First-principles data

According to r²SCAN+U, CaAcCr2O8 in I-4m2 has a largest spin moment within a sphere of 0.70 μB.
According to r2SCAN meta-GGA, Mg5In3 in Cmmm (remark: metallic, and in good metals electrons carry most of the heat) has a bulk over shear modulus of 2.39, a longitudinal sound speed of 4.08 km/s, a transverse sound speed of 2.11 km/s, a mean sound speed of 2.37 km/s, a Debye temperature of 249 K and a minimum lattice thermal conductivity of 0.58 W/(m K).
According to r2SCAN meta-GGA, CoZr2S4 in Cm has an electron mass (at 14° from the normal to the bc plane) of 0.38 m_e, an electron mass (along b) of 0.84 m_e and an electron mass (at 14° from c) of 1.1 m_e.
According to r²SCAN+rVV10, RbHg2AuCl8 in P-1 has a mean Bader charge (Rb) of 0.88 e, a mean Bader charge (Hg) of 0.88 e, a mean Bader charge (Au) of 0.87 e and a mean Bader charge (Cl) of -0.44 e.